Crystal & Symmetry & System & Functional & Remark & Result \\
\hline
C$_2$TaW & P$\bar{6}$m2 & (11$\bar{2}$0) surface, d$_{slab}$ = 7.4 Å & HSEsol & - & density of states within about 0.2 eV of the Fermi energy 0.375 states/eV per atom \\
YbCuAs2 & P4/nmm & (100) surface, 3.9 Å film & HSEsol & - & density of states within about 0.2 eV of the Fermi energy 0.225 states/eV per atom \\
BiLa$_2$SbSc$_2$ & I4mm & (100) surface, d$_{slab}$ = 9.0 Å & AM05 & - & density of states within about 0.2 eV of the Fermi energy 1.519 states/eV per atom \\
SnTiZr & I4/mmm & (001) surface, d$_{slab}$ = 7.8 Å & r2SCAN & - & density of states within about 0.2 eV of the Fermi energy 0.764 states/eV per atom; spin polarisation of the electronic states near the Fermi level -18.64 %; maximum local spin moment 1.126 Bohr magnetons \\
FePd$_5$ & Cmmm & (010) surface, d$_{slab}$ = 22.9 Å & HSE06 & - & density of states within about 0.2 eV of the Fermi energy 0.440 states/eV per atom; spin polarisation of the electronic states near the Fermi level -64.13 %; maximum local spin moment 3.849 Bohr magnetons \\
Pd$_3$Rh$_2$ & - & (0001) thin film, roughly 11 Å in thickness, a {111} face of the cubic parent, outermost rhodium substituted with copper & PBEsol & - & density of states within about 0.2 eV of the Fermi energy 1.146 states/eV per atom \\
PS$_4$Sc$_4$ & I4/m & (110) surface, d$_{slab}$ = 11.5 Å & PBEsol & - & density of states within about 0.2 eV of the Fermi energy 0.247 states/eV per atom \\
Pt$_3$W & P6$_3$/mmc & (0001) surface, d$_{slab}$ = 9.2 Å & HSE06 & - & density of states within about 0.2 eV of the Fermi energy 0.350 states/eV per atom \\
AsMgPd$_2$ & - & (001) thin film, roughly 8 angstroms thick, using the ordered phase's crystallographic axes & PBEsol & - & density of states within about 0.2 eV of the Fermi energy 0.460 states/eV per atom \\
Au$_2$Sn & I4/mmm & - & r2SCAN & - & density of states within about 0.2 eV of the Fermi energy 0.284 states/eV per atom; mean magnitude of the group velocity on the Fermi surface 11.25 10⁵ m/s \\
CuHfSc & I4mm & (110) surface, d$_{slab}$ = 11.1 Å & HSE06 & - & density of states within about 0.2 eV of the Fermi energy 0.750 states/eV per atom \\
BiIn$_2$O$_5$ & C2/c & (100) surface, d$_{slab}$ = 10.3 Å & PBEsol+D3(BJ) & doubtful: the cell's symmetry or starting geometry may have kept it from a lower structure & density of states within about 0.2 eV of the Fermi energy 0.349 states/eV per atom \\
Ir$_2$NiPd & R$\bar{3}$m & (11$\bar{2}$0) surface, d$_{slab}$ = 6.7 Å & vdW-DF-cx & - & density of states within about 0.2 eV of the Fermi energy 1.827 states/eV per atom \\
IrMo & P4/mmm & (110) surface, d$_{slab}$ = 9.7 Å & LDA (VWN) & - & density of states within about 0.2 eV of the Fermi energy 1.004 states/eV per atom \\
YTe2 & - & (100) film, about 11 Å thick, with Se for the outermost Te & PBEsol & doubtful & density of states within about 0.2 eV of the Fermi energy 0.389 states/eV per atom \\
Ir5CoAl4 & P4/mmm & - & r2SCAN & - & density of states within about 0.2 eV of the Fermi energy 0.276 states/eV per atom; spin polarisation of the electronic states near the Fermi level -40.79 %; maximum local spin moment 2.213 Bohr magnetons \\
PdSSe & P3m1 & atomically thin sheet, thickness of 5 layers & LDA & - & density of states within about 0.2 eV of the Fermi energy 0.357 states/eV per atom \\
Ir$_2$P$_2$Y & - & (100) thin film, film thickness ~8 Å, plane indexed on the ordered lattice, Rh replacing the outermost Ir atoms & N12 & - & density of states within about 0.2 eV of the Fermi energy 0.494 states/eV per atom \\
PScSeZr & R3m & (11$\bar{2}$0) surface, d$_{slab}$ = 9.2 Å & HISS & - & density of states within about 0.2 eV of the Fermi energy 0.393 states/eV per atom \\
Al$_2$Au$_2$Sr & - & (100) thin film, film thickness ~9 Å, plane indexed on the ordered lattice, In replacing the outermost Al atoms & HSE06 & - & density of states within about 0.2 eV of the Fermi energy 0.494 states/eV per atom \\
AgCu$_4$Zn$_5$ & P4/mmm & (110) surface, d$_{slab}$ = 6.0 Å & r²SCAN+D3(BJ)-ATM & - & density of states within about 0.2 eV of the Fermi energy 0.344 states/eV per atom \\
Ca$_3$Co$_4$Ga$_2$ & C2/m & (110) surface, d$_{slab}$ = 7.6 Å & HSE06 & - & density of states within about 0.2 eV of the Fermi energy 0.223 states/eV per atom; spin polarisation of the electronic states near the Fermi level 65.01 %; maximum local spin moment 2.064 Bohr magnetons \\
Al$_5$Ti$_2$ & C2/m & - & HSE06 & - & density of states within about 0.2 eV of the Fermi energy 0.417 states/eV per atom \\
RhTeS2 & R-3m & (11-20) surface, 7.1 Å film & GAM & - & density of states within about 0.2 eV of the Fermi energy 0.340 states/eV per atom \\
Au$_2$Ge$_2$Sr & P4/nmm & (110) surface, d$_{slab}$ = 4.4 Å & PBEsol & doubtful & density of states within about 0.2 eV of the Fermi energy 0.523 states/eV per atom \\
YFe2BSi & I4mm & (100) surface, 5.6 Å film & r2SCAN & - & density of states within about 0.2 eV of the Fermi energy 0.387 states/eV per atom; maximum local spin moment 2.616 Bohr magnetons \\
Nb6Ru7 & R-3m & (10-11) surface, 8.7 Å film & r²SCAN+SOC & - & density of states within about 0.2 eV of the Fermi energy 0.898 states/eV per atom \\
CaGaInPd$_2$ & P4/nmm & (100) surface, d$_{slab}$ = 6.5 Å & r2SCAN & - & density of states within about 0.2 eV of the Fermi energy 0.381 states/eV per atom \\
GePdPt & P3m1 & (11$\bar{2}$0) surface, d$_{slab}$ = 8.1 Å & LDA & doubtful & density of states within about 0.2 eV of the Fermi energy 0.503 states/eV per atom \\
MoRh$_2$ & Pnma & (100) surface, d$_{slab}$ = 9.4 Å & BEEF-vdW & - & density of states within about 0.2 eV of the Fermi energy 1.072 states/eV per atom \\
InPd$_7$ & - & (100) thin film, approx. thickness 8 Å, Cd instead of the outermost In & r2SCAN & - & density of states within about 0.2 eV of the Fermi energy 1.326 states/eV per atom \\
La$_4$ScY$_4$ & I4/mmm & - & PBEsol & - & density of states within about 0.2 eV of the Fermi energy 1.745 states/eV per atom \\